Computed values

- LiFeF4 (lithium iron fluoride) (Cmmm): PBE (remark: not the ground state) bulk modulus B 53 GPa
- zincblende cadmium telluride: PET-MAD-S 1.6 (machine-learned potential) bulk modulus B 37 GPa [measured: bulk modulus 42.4 GPa (zincblende)]